formula; system; method; remark; result
the aqueous oxidation of the In-N bond of In(OH)2(H2O)-NH2 (a cluster model of InN) by H2O2; 3 further explicit waters, etchant at 1 mol/L, multistep oxidation; ωB97M-V/C-PCM//B3LYP-D4; "this method missed its lab check; probably too high, as this functional overestimates saddles with a long O-O bond; the metal has fewer neighbors than in many solids, so may react far more easily than its film; the metal may hold too few waters; ωB97M-V's barriers on metals are below measured ones"; "ΔG‡(25 °C, largest rise from reactants or any earlier minimum) 146.5 kJ/mol; log10 of the Eyring rate constant per bond (s⁻¹) at 25 °C and 1 M etchant -12.9"
monoclinic ZrO₂; Mnᵢ migration, path: the lowest for long-range travel along one line, charge +3; PBEsol; "a rival form or path lies close; the supercell may bias an open shell's anisotropy; not checked against measurements"; "lowest eigenvalue of the saddle-point elastic dipole tensor relative to the orientation-averaged ground state (positive for lattice expansion) -0.5 eV; middle principal value of the elastic dipole difference between the transition state and the orientational average of the ground state, positive for expansion 10.6 eV; highest principal value of the activation elastic dipole tensor (saddle point minus orientation-averaged ground state, positive for expansion) 18.8 eV"
diffusion of the As interstitial or interstitialcy along the Σ19 (331)[1-10] symmetric tilt grain boundary in diamond-cubic Si; charge 0; r2SCAN; "not checked against measurements; may depend on the cell's width"; "migration barrier along [116̄] 2.50 eV; migration barrier along the easiest direction, referenced to bulk 0.53 eV; migration barrier in the easiest direction minus the bulk's, plus the segregation energy -1.47 eV"
reaction SiH2OCH3* → SiHOCH3* + H* on Si-terminated ZrSi2(021) (axes c < a < b); -; r2SCAN+rVV10//rev-vdW-DF2; not checked against measurements; reaction energy with each species adsorbed separately -0.17 eV
an isolated pair of neutral Nb and Pt atoms; lowest electronic state found, relative to the separate atoms; scalar-relativistic LDA; not checked against measurements; "potential energy of interaction with the atoms 0.35 Å apart 10684.7 eV; potential energy of interaction with the atoms 0.4 Å apart 7338.3 eV; potential energy of interaction with the atoms 0.45 Å apart 5121.4 eV; potential energy of interaction with the atoms 0.5 Å apart 3625.2 eV; potential energy of interaction with the atoms 0.6 Å apart 1954.8 eV; potential energy of interaction with the atoms 0.7 Å apart 1128.8 eV"
the reaction Al(CH3)3* + TiCl4* → Al(CH3)3Cl* + TiCl3* on Al-terminated γ-TiAl(110); -; rev-vdW-DF2; this method puts whole depositions too far uphill; reaction energy with each species adsorbed separately 0.69 eV
a-InGaZnO (In:Ga:Zn = 1:3:6); "O atom (bonded to 1 In, 1 Ga and 1 Zn; 3.63 Å from the defect) at an O vacancy (charge +2; the missing O was bonded to 1 In, 1 Ga and 1 Zn; nearest metals Ga at 2.3 Å, Zn at 2.4 Å, In at 2.5 Å, Ga at 2.7 Å and Zn at 3.2 Å)"; LAK on r2SCAN geometries; "such values missed their lab check; a learned potential made the glass"; ¹⁷O quadrupolar coupling constant C_Q 5.37 MHz
one excess H2O in molecular or dissociated (2 OH) form in a-InGaZnO (In/Ga/Zn = 2/1/1); mean over sites beside voids; DD-PBE0; "a learned potential made the glass; not checked against measurements, and a related check on crystals missed"; dissociation energy ΔE_diss (intact molecule → two hydroxyls) -0.54 eV
m-HfO₂(001) on a-SiO₂; "O atom (bonded to 2 Hf at 1.91 to 1.99 Å with an angle of 158°; 2.6 Å from the defect's centre; 0.6 Å into the monoclinic HfO2 from the interface) at an O vacancy with added 2 H (charge -2; 1.2 Å into the monoclinic HfO2 from the interface) in a stack"; HSE06 ΔSCF; "atoms' shifts narrowly missed their lab check; one small model of the interface"; O 1s CLS vs. the same atom with the defect absent -1.00 eV
bare W(110) surface; "reaction [CH3O3S]* + Mo(CO)6 → [CH3O3S]Mo(CO)5* + CO at a full inhibitor layer of methanesulfonic acid (bound by MeSO3H → CH3SO3* + ½ H2; 6.1 per nm²), less one molecule per cell,, 1.48 nm² cell"; rev-vdW-DF2//r2SCAN+rVV10; not checked against measurements; "saddle-point energy relative to the isolated reactants 1.08 eV; transition-state energy relative to the adsorbed state 1.39 eV; ΔE_r for forming the adsorbed products from the non-interacting reactants 0.23 eV; net reaction energy with reactants and products at infinite separation 0.41 eV"
N_O with an additional H near the a-SiO₂/a-InGaZnO₄ interface, model 2; 1.8 Å into the amorphous SiO2 from interface 1; r2SCAN; "one site in one model; a metastable level in HSE06; the passivant doesn't stay bonded at the defect; the same calculation in HSE06 missed its lab check"; trap energy E_T − E_V for the +2/+1 transition, with respect to the a-InGaZnO₄ valence band 0.06 eV
a-InGaZnO (In:Ga:Zn = 1:3:2); "O atom (of a hydroxyl; neighbours Zn at 1.99 Å (which has 5 O), Zn at 2.01 Å (4 O); H at 0.969 Å; 0.97 Å from the defect) at interstitial H (charge -1; as a hydroxyl; nearest metals Zn at 2.4 Å, Zn at 2.5 Å, Zn at 2.8 Å, In at 2.9 Å and Ga at 2.9 Å)"; LAK ΔSCF on r2SCAN geometries; "a learned potential made the glass; metals trap two of the electrons, and in HSE06 such forms are almost never as stable as charge +1; without the cell's charged background, about 0.2 eV higher per unit of positive charge"; O 1s core-level shift (CLS) from the mean O binding energy in the pristine film 0.93 eV
near-interface C dangling bond with three Si neighbours in SiO₂ on the polar 4H-SiC surfaces; 0.8 Å into the 4H-SiC from interface 2, the C face, (000-1), of 4H-SiC against SiO2, total charge 0, reaction: C• + H2 → C-H + H; r2SCAN; "one path at one site in one model; the H2 is bound to the site; the released atom ends up bonded, not free; the start is hardly a minimum; the same calculation in HSE06 missed its lab check"; initial-state energy relative to the isolated neutral dangling bond and gas-phase H₂ 1.10 eV
gas-phase reaction Sb(OiPr)3 + NH3 → Sb(NH2)(OiPr)2 + iPrOH; -; PBE0-D3(BJ); -; "size of the imaginary frequency along the reaction coordinate at the transition state 707 cm^-1; r‡(N···H), breaking 1.176 Å; r‡(Sb···O), breaking 2.350 Å; interatomic distance between oxygen and hydrogen in the transition state, for the bond that forms 1.321 Å; interatomic distance between antimony and nitrogen in the transition state, for the bond that forms 2.159 Å"
a-In-Ga-O (cation ratio In:Ga = 1:5); "O atom (neighbours Ga at 1.87 Å (which has 4 O), Ga at 1.87 Å (5 O), Ga at 1.99 Å (4 O); 2.54 Å from the defect) at interstitial H (charge -1; as H on metal; nearest metals Ga at 1.6 Å, In at 2.5 Å, Ga at 3.0 Å, Ga at 3.2 Å and Ga at 3.5 Å)"; r2SCAN; "such values missed their lab check; a learned potential made the glass; usually not the lowest form at this charge"; "¹⁷O quadrupolar coupling constant C_Q 5.64 MHz; asymmetry η_Q of the quadrupole coupling tensor 0.18"
the aqueous reaction H2O + Si(OH)3(OSiF2(OH)) → SiF2(OH)2 + Si(OH)4; undissociated molecules at 1 mol/L in pure water, no explicit solvent; ωB97M-V/SMD//B3LYP-D4; checked against only a few measurements; "ΔG of reaction (25 °C) -2.6 kJ/mol; electronic energy change of the reaction 17.3 kJ/mol"